Simulation summary

Compound & Symmetry & Functional & Result \\
\hline
lithium sodium aluminum selenide LiNaAl$_2$Se$_4$ & Pmm2, no. 25 & hybrid DFT (HSE06) & mass density 3.349 g cm⁻³; ⟨d$_{NN}$⟩ 2.474 Å \\
Mg$_6$Te$_5$Se & C2/m, no. 12 & hybrid DFT (HSE06) & mass density 4.769 g cm⁻³; ⟨d$_{NN}$⟩ 2.853 Å; unit-cell parameter a 7.167 Å; lattice parameter b 12.42 Å; cell parameter along the c axis 7.159 Å; interaxial angle β in the conventional cell 109.4 degrees \\
Mn-Al-Ga compound Mn$_2$Al$_3$Ga$_3$ & P2/m, no. 10 & DFT-PBEsol & mass density 6.058 g cm⁻³; ⟨d$_{NN}$⟩ 2.626 Å; unit-cell parameter a 4.717 Å; lattice parameter b 5.290 Å; cell parameter along the c axis 4.764 Å; interaxial angle β in the conventional cell 112.7 degrees \\
In$_5$PBi$_2$Sb$_2$ & I$\bar{4}$m2, no. 119 & DFT (r2SCAN) & mass density 6.120 g cm⁻³; ⟨d$_{NN}$⟩ 2.795 Å; unit-cell parameter a 4.596 Å; cell parameter along the c axis 32.54 Å; mean distance d$_{avg}$ of the 4 nearest atoms from the In site 2.819 Å \\
Ga-Cu-Ag compound GaCu$_2$Ag & P4/mmm, no. 123 & DFT-PBEsol & mass density 9.342 g cm⁻³; ⟨d$_{NN}$⟩ 2.618 Å; mean distance d$_{avg}$ of the 12 nearest atoms from the Ga site 2.691 Å \\
zinc cadmium sulfide ZnCd$_3$S$_4$ & Pm, no. 6 & hybrid DFT (HSE06) & mass density 4.580 g cm⁻³; ⟨d$_{NN}$⟩ 2.451 Å; unit-cell parameter a 6.662 Å; lattice parameter b 4.072 Å; cell parameter along the c axis 7.095 Å; interaxial angle β in the conventional cell 90.08 degrees \\
Cd2SnCuS4 & Imm2 & r2SCAN+rVV10 & mass density 5.036 g cm⁻³; ⟨d$_{NN}$⟩ 2.434 Å; unit-cell parameter a 6.790 Å; lattice parameter b 6.836 Å; cell parameter along the c axis 7.607 Å; mean distance d$_{avg}$ of the 4 nearest atoms from the S site 2.570 Å \\
Ir-Ga compound IrGa & R$\bar{3}$m, no. 166 & DFT (r2SCAN) & mass density 15.15 g cm⁻³; ⟨d$_{NN}$⟩ 2.615 Å; unit-cell parameter a 2.859 Å; cell parameter along the c axis 12.17 Å; smallest separation between any iridium atom and another atom 2.615 Å \\